According to r2SCAN meta-GGA, La$_3$Rh$_4$Ge$_2$ (No. 12) has a minimum Rh–Ge interatomic distance of 2.43 Å and a minimum La–Rh interatomic distance of 3.00 Å.
At the r2SCAN+rVV10 level, CsLuZnS$_3$ (No. 63) shows an electron effective mass of 0.58 m_0.
At the r2SCAN meta-GGA level, Ni7Au (Fm-3m) shows a minimum Ni–Au interatomic distance of 2.53 Å and a shortest Ni–Ni bond length of 2.53 Å.
According to r2SCAN+U, Na$_2$NiRh$_3$F$_{12}$ (No. 166) has a minimum Rh–F interatomic distance of 1.99 Å, a minimum Ni–F interatomic distance of 2.00 Å and a minimum Na–F interatomic distance of 2.40 Å.